DFT results

* Fe₂Pd₈Al (100) surface (space group No. 12), t_film = 13.2 Å: GAM density of states within about 0.2 eV of the Fermi level 0.690 states/eV per atom, spin polarisation near the Fermi level -58.62 %, largest spin moment on one atom 3.447 μB